Computed values

At the transition-state theory on r2SCAN+rVV10 level, the reaction Hf(OtBu)4 → C16H35HfO4* + H* (by C-H scission; Hf(OtBu)4 = tetrakis(tert-butoxo)hafnium) at a full inhibitor layer of pyridine (bound by pyridine → C5H4N* + ½ H2; 4.7 per nm²) on bare W(110) slab (surface cell area 1.48 nm², p = 10 Pa) (remark: not checked against measurements; assumes that the H is carried off; the inhibitors move aside, over an unknown barrier; with estimated vibrations) shows a log10 of the net rate per site in s⁻¹, ignoring competing reactions (150 °C) of -29.6, a log10 of the net rate per site in s⁻¹, ignoring competing reactions (250 °C) of -25.4 and a log10 of the net rate per site in s⁻¹, ignoring competing reactions (350 °C) of -22.5. According to harmonic transition-state theory on RPBE//rev-vdW-DF2, the reaction tmm* → CH2CCH2* + CH2* on Cu(111) (tmm: trimethylenemethane) (remark: the saddle has no imaginary mode on a rigid slab) has a log10 of the forward rate constant in s⁻¹ (200 °C) of -8.7, a log10 of the forward rate constant in s⁻¹ (300 °C) of -4.9, a log10 of the forward rate constant in s⁻¹ (400 °C) of -2.3 and a log10 of the backward rate constant in s⁻¹ (300 °C, per site at unit coverages) of 9.8. At the RPBE level, a single Ru adatom on a pseudomorphic Ag monolayer on Ru(0001) (remark: not checked against measurements; the search for paths was incomplete; a saddle lies slightly off the traced path; the added element's arrangement is assumed) shows a hopping diffusion barrier in the easiest direction of 0.068 eV and a barrier for exchange with a surface atom of 0.381 eV. At the optB86b-vdW on r2SCAN geometries level, vacancy-mediated migration of Cu in Ti₅Si₃ [P6₃/mcm, No. 193] (substitutional on the Ti site, paired with V_Ti) (remark: the same calculation in r2SCAN missed its lab check) shows an activation energy of diffusion at a fixed vacancy concentration of 2.24 eV. According to DFT-r2SCAN, a Zn atom (bonded to 4 O; 3.93 Å from the defect) at an O vacancy (charge +2; the missing O was bonded to 3 In; nearest metals In at 2.2 Å, In at 2.3 Å, In at 2.4 Å, Zn at 2.8 Å and Ga at 3.4 Å) in amorphous InGaZnO4 (cooled at 3 K/ps) (remark: not checked against measurements; a learned potential made the glass; includes a lasting rearrangement of the glass; without the cell's charged background, about 0.2 eV higher per unit of positive charge; with the core hole its sign may differ) has an initial-state Zn 1s binding-energy shift (relative to its element's mean in the defect-free film) of -0.17 eV and an initial-state Zn 1s binding-energy shift (relative to the same atom without the defect) of 0.12 eV. At the r2SCAN on r2SCAN+rVV10 geometries level, one CH4 molecule in amorphous SiBCN (hydrogen content 8 at.%, cell composition Si₂₈B₂₄N₅₄C₈H₁₀) (energetically preferred site in one glass model, centered 3.09 Å from the nearest atom of the unperturbed network, closest approach H–H at 2.58 Å) (remark: not checked against measurements; the glass is a bond-switching model; for the intact gas, which may also react with the glass) shows a solution energy (from the free gas, negative if bound) of -0.15 eV. According to transition-state theory on RPBE//r2SCAN+rVV10, the reaction SiH3(g) + H* → SiH4(g) (abstraction by a radical) at a surface Si atom at a step's edge on H-terminated Si(001)-(2×1) with nonrebonded SB steps (cell cross-section 4.73 nm² parallel to the surface) (remark: r2SCAN+rVV10 missed its lab check on barriers; a barrierless path may exist) has a log10 of the rate of crossing the barrier in s⁻¹ (from the gas at 1 Torr, per free site, 400 °C) of 1.7, a log10 of the rate of crossing the barrier in s⁻¹ (from the gas at 1 Torr, per free site, 600 °C) of 2.2, a log10 of the rate of crossing the barrier in s⁻¹ (from the gas at 1 Torr, per free site, 800 °C) of 2.6 and a log10 of the rate of crossing the barrier in s⁻¹ (from the gas at 1 Torr, per free site, 1000 °C) of 2.9. At the scalar-relativistic r2SCAN level, an isolated pair of neutral Mn and Ni atoms (lowest electronic state found, head-on collision, by centre-of-mass energy) (remark: not checked against measurements) shows a distance of closest approach (at 1000 eV) of 0.518 Å and a distance of closest approach (at 3000 eV) of 0.3647 Å. At the LAK on r2SCAN geometries level, a Ga atom (bonded to 4 O at 1.78 to 1.88 Å) in amorphous Ga₂O₃ (a-Ga₂O₃) (pristine, quenched model 2) (remark: such values missed their lab check; a learned potential made the glass) shows a quadrupole coupling C_Q of ⁷¹Ga of 22.4 MHz. According to scalar-relativistic r2SCAN, an isolated pair of neutral V and Xe atoms (lowest electronic state found) has a highest occupied orbital energy (2.2 Å apart) of -2.66 eV, a highest occupied orbital energy (2.4 Å apart) of -2.64 eV, a highest occupied orbital energy (2.6 Å apart) of -2.65 eV, a highest occupied orbital energy (2.8 Å apart) of -2.67 eV and a highest occupied orbital energy (3 Å apart) of -2.69 eV. According to scalar-relativistic CCSD(T), a single gas-phase pair of neutral V and Ta atoms (collision: head-on, energy: CM frame, electronic state: lowest found) (remark: not checked against measurements; lacks spin-orbit coupling, which matters here) has a distance of closest approach (at 30 eV) of 1.253 Å. According to HSE06 (relaxed in HSE06), H interstitial in amorphous In-Ga-Zn-O (In:Ga:Zn = 2:3:1) (model 7 (174 atoms/cell), Fermi level at E_C, reservoir ½H₂) (remark: a learned potential made the glass; the activation energy is too high, to judge by measurements) has a lowest formation energy plus long-range migration barrier (charge +1) of 0.41 eV. At the r2SCAN+rVV10 on rescaled r2SCAN geometries level, Pᵢ in TiSi₂ [Fddd, No. 70] (another low site, P takes a site of Si and pushes that atom out, P next to 5 Si and 5 Ti, host Si displaced off the lattice sites, 0.21 Å from the nearest ideal Si site) (remark: not checked against measurements; a lower, broken-up form of the interstitial isn't counted) shows a relative energy (above r2SCAN's most stable site, which has P next to 4 Si and 4 Ti, host Si displaced off the lattice sites; without zero-point energy) of 0.03 eV. At the r2SCAN+rVV10 level, AlEt3 adsorbed on Mo(110), with half a layer of O in threefold hollows (2×1) (adsorbed without dissociation, 0.89/nm²) (remark: at best metastable, as a reacted form is lower in r2SCAN+rVV10) shows a shortest bond from adsorbate C to surface Mo of 2.57 Å, a shortest bond from adsorbate H to surface Mo of 2.01 Å, a shortest bond from adsorbate Al to surface O of 1.86 Å, a largest change in Al-C bond length on adsorption of 0.102 Å and a largest change in C-H bond length on adsorption of 0.044 Å. At the rev-vdW-DF2 level, BBB* → B2* + B* on Rh(111) (remark: this method missed its lab check) shows an activation barrier from the adsorbed reactant of 0.61 eV. At the transition-state theory on rev-vdW-DF2//r2SCAN+rVV10 level, the reaction Hf(NMe2)4 → HfC8H24N4(H2)* (in which the surface's O-H bond parts, with what it took from the surface in brackets; Hf(NMe2)4 = tetrakis(dimethylamido)hafnium) at a full inhibitor layer of bis(dimethylamino)dimethylsilane (bound by SiMe2(NMe2)2 + H* → SiC4H12N* + C2H7N; 3.1 per nm²), less one molecule per cell, on a-Ta₂O₅ with an OH site density of 4.7 sites/nm² (surface cell area 1.27 nm², p = 10 Pa) (remark: not checked against measurements; a lower path may exist; from a constrained structure, not a true saddle; one patch of a glass that a learned potential made; the slab has a lower form; with estimated vibrations) shows a log10 of the rate constant of the reaction from the adsorbed state in s⁻¹ (250 °C) of -0.6. According to r2SCAN-D4//ωB97X-D3(BJ), an intermediate of the gas-phase ligand exchange Ni(CH2CHCH2)Cp + AlCl3 → Ni(CH2CHCH2)Cl + AlCpCl2 (singlet, with both the old and the new bonds) (remark: not checked against measurements; spin-contaminated) has an enthalpy at 298 K relative to the separated reactants of -69.5 kJ/mol. At the r2SCAN+rVV10//rev-vdW-DF2 level, surface decomposition of SiBrI₃* to SiBrI₂* + I* on the Si termination of TaSi₂(10-12) (remark: the same calculation in rev-vdW-DF2 missed its lab check) shows an activation barrier from the adsorbed reactant of 0.24 eV and an energy of the transition state relative to the gas-phase reactant of -0.48 eV. According to DD-r2SCAN, Ge_N in GaN (spin state with total moment 1 μB for defect charge +4 and 2 μB for defect charge +3, metastable form of the defect at charge +4) (remark: it has rearranged away from the named sites; one charge is never the lowest (negative U); the same atoms are lower as another defect; the spin is unsure; one vibration describes it poorly; from an extrapolated curve; such barriers missed their lab check, and real ones can be far lower) has a classical capture barrier from the configuration-coordinate curves (electron capture at charge +4) of 0.75 eV. At the DFT-r2SCAN level, an O atom (neighbours Zn at 1.99 Å (which has 4 O), In at 2.06 Å (5 O), In at 2.18 Å (6 O); 2.84 Å from the defect) at an O vacancy holding one H (charge -1; as H on metal; the missing O was bonded to 2 In and 2 Zn; nearest metals Zn at 1.5 Å, In at 2.1 Å, In at 2.2 Å, Zn at 2.4 Å and In at 3.4 Å) in non-crystalline In–Ga–Zn oxide with [In]:[Ga]:[Zn] = 2:1:1 (remark: such values missed their lab check; a learned potential made the glass; it may ionize in a larger cell; metals trap two of the electrons, and in HSE06 such forms are almost never as stable as charge +1; the sign means little, as η is near 1) shows a quadrupole coupling C_Q of ¹⁷O of -5.37 MHz and a field-gradient asymmetry η of 0.98. At the HSE06 ΔSCF level, a Si atom (bonded to 4 O at 1.60 to 1.63 Å; 3.0 Å from the defect's centre; 5.7 Å into the amorphous SiO2 from the interface) at a Si dangling bond (backed by three O) (charge 0; spin moment 1 μB; 3.3 Å into the amorphous SiO2 from the interface) in a stack of structural model 4 of SiO₂ on (001)-oriented Si (remark: atoms' shifts narrowly missed their lab check; one small model of the interface; the mean of any spin-split line; the frozen core made Si's shifts 12% too large in test molecules) shows a core-level Si 2p binding-energy shift (relative to the same atom without the defect) of -0.02 eV. At the r2SCAN+rVV10//rev-vdW-DF2 level, the reaction AlHCl2* → AlCl2* + H* on Al-terminated Al3Ti(110) (remark: the same calculation in rev-vdW-DF2 missed its lab check) shows an activation barrier from the adsorbed reactant of 0.45 eV and an energy of the transition state relative to the gas-phase reactant of -1.67 eV. According to transition-state theory on rev-vdW-DF2//r2SCAN+rVV10, the reaction O-MoCl3(OH)* + H2O → O-MoCl2(OH)2* + HCl (co-reactant's ligand exchange; following O-H* + MoCl5 → O-MoCl4* + HCl and then O-MoCl4* + H2O → O-MoCl3(OH)* + HCl; the grafted Mo is bonded to one O of the surface) on hydroxylated (101) surface of α-cristobalite SiO₂, 4.9 OH nm⁻², all single silanols (cell cross-section 1.63 nm² parallel to the surface) (remark: r2SCAN+rVV10 missed its lab check on barriers; the products lie above the transition state) has a log10 of the rate constant of crossing the barrier in s⁻¹ (from the adsorbed state, 400 °C) of 6.6. According to ωB97M-V//r2SCAN+rVV10 with a CCSD(T) cluster correction, the reaction N-H* + N-SiCl3* → (N)2SiCl2* + HCl (later ligand exchange; following N-H* + SiCl4 → N-SiCl3* + HCl; the grafted Si is bonded to one NH of the surface) on β-phase Si₃N₄(0001) with surface group densities of 6.0 nm⁻² (NH₂) and 6.0 nm⁻² (NH) (cell cross-section 1.50 nm² parallel to the surface) (remark: not checked against measurements) has a reaction energy (to the separated products) of 1.09 eV, a reaction energy (to the adsorbed products, before desorption) of 0.38 eV and a desorption energy of the gaseous product of 0.71 eV. According to DFT-r2SCAN, monoclinic (P21/c) Hf0.5Zr0.5O2 with Se on 3.12% of the anion sites (fully relaxed Hf₁₆Zr₁₆O₆₂Se₂ supercell, one special quasi-random structure) (remark: not checked against measurements) has a mean optical permittivity of 5.04. According to HSE06 on r2SCAN+rVV10 geometries, a substrate-free ZrO₂ film with a thickness of 2 cation layers, cut parallel to the (111) plane of the polar Pca21 crystal (P along [001], double-sided H₂O adsorption (4 per face) with 1 H⁺ removed at P+ and re-adsorbed at P−, all per 46 Å² cell) (remark: not checked against measurements; some molecules are loosely bound and turn easily; sensitive to the arrangement of H; the k-mesh can miss a band edge) has an electron affinity (from the bulk band edge, polarization's positive face) of 1.44 eV and an electron affinity (from the bulk band edge, polarization's negative face) of 0.76 eV. According to r2SCAN+rVV10//rev-vdW-DF2, the reaction COOH* → CO* + OH* on Ni(111) (remark: not checked against measurements) has a reaction energy (each species adsorbed separately) of -1.19 eV. At the DFT-PBEsol level, a vacant V site on the Si–V-terminated (0001) surface of VSi₂ in the C40 structure (surface reconstruction not considered) (remark: not checked against measurements; uses lower magnetic states in which it wasn't relaxed; this ideal face wouldn't be stable in equilibrium) shows an effective formation energy (against the bulk, stoichiometric crystal at 300 °C) of -0.18 eV. According to HSE06-D3(BJ) on r2SCAN+rVV10 geometries, an antiparallel PtS₂ bilayer undergoing an interlayer translation from the AbC AcB to the AbC BaC registry (compressive normal stress of 1 GPa across the layers, letters run bottom to top, capital letters denote anions) (remark: not checked against measurements) has a change in the electrostatic potential step (vacuum above minus below) of -231.4 mV and a switchable 2D polarization (half the magnitude of the change in the vertical dipole per area) of 1.025 pC/m. According to HSE06 on r2SCAN geometries, an O atom (bonded to 3 In and 1 Zn; to 3 In and 1 Ga without the defect; 1.74 Å from the defect) at an O vacancy (charge +2; the missing O was bonded to 3 In and 1 Zn; nearest metals Zn at 1.9 Å, In at 1.9 Å, In at 2.6 Å, In at 2.9 Å and In at 3.0 Å) in non-crystalline In–Ga–Zn oxide with [In]:[Ga]:[Zn] = 3:1:2 (remark: such values missed their lab check; a learned potential made the glass) has a quadrupole coupling C_Q of ¹⁷O of -2.10 MHz. At the DFT-r2SCAN level, a Ga atom (neighbours O at 1.78, 1.85, 1.85 and 1.88 Å; nearest metal Zn at 2.99 Å; 3.89 Å from the defect) at an O vacancy (charge +1; the missing O was bonded to 3 Ga; nearest metals Ga at 1.6 Å, Ga at 2.0 Å, Ga at 2.1 Å, Zn at 3.1 Å and Ga at 3.1 Å) in amorphous ternary oxide containing gallium and zinc in a mole ratio of 5 to 1 (remark: a learned potential made the glass; this form is never the stable one in HSE06) shows a net s spin on the atom (in its PAW sphere) of 0.003 electrons, a net p spin on the atom (in its PAW sphere) of 0.002 electrons and a net d spin on the atom (in its PAW sphere) of 0.001 electrons. At the ωB97X-D3(BJ) level, gaseous Ga(GeH3)Cl2 (name: dichloro(germyl)gallium) shows a Ga-Ge distance of 2.405 Å, a Ga-Cl distance (center to ligand) of 2.136 Å, a Cl-Ga-Cl angle of 113 degrees, a smallest Cl-Ga-Ge angle of 123 degrees and a largest Cl-Ga-Ge angle of 124 degrees.